We ran SevenNet-0 (machine-learned potential) on rhombohedral Pt2Nb3V3 [No. 155] and found that its minimum optical phonon frequency ω_min at the Γ point (imaginary modes negative) is 78.56 cm⁻¹.